{"formula": "Si(100)-(2×1), with one F on each dimer atom", "case": "etch step (*Si)2(*SiF)SiF + F2(g) → (*Si)2SiF2 + *SiF2 (F2 breaking the Si-Si dimer bond), 1.18 nm² cell", "xc": "HSE06-D3(BJ)//r2SCAN+rVV10", "remark": "not checked against measurements", "energy change from the separated reactants to the product [eV]": -8.24}
{"formula": "the reaction MoOCl3* + AlH2* → AlH2Cl* + MoOCl2* on Mo(110)", "xc": "RPBE//rev-vdW-DF2", "remark": "this method puts whole depositions too far uphill", "ΔEr (each adsorbed species calculated separately) [eV]": -0.64}